fourth transition state in the aqueous cleavage of the In-P bond of In(OH)2(H2O)-PH2 (a cluster model of InP) by acetic acid, 3 further explicit waters, etchant at 1 mol/L, a path on which the metal first binds the new group; at this point: In-P breaks by ωB97M-V/SMD//B3LYP-D4 -> bond order (Wiberg) of the In–P linkage to the departing fragment 0.09, IAO charge on the central In atom 1.56 e, IAO atomic charge on the departing P atom 0.07 e
TS2 (aqueous In–P cleavage by OH⁻, InCl$_2$(H$_2$O)-PH$_2$ cluster model of InP), 3 further explicit waters, etchant at 1 mol/L, hydrolysis; at this point: In-P breaks by ωB97M-V/SMD//B3LYP-D4 -> bond order (Wiberg) of the In–P linkage to the departing fragment 0.18, IAO charge on the central In atom 1.27 e, IAO atomic charge on the departing P atom 0.11 e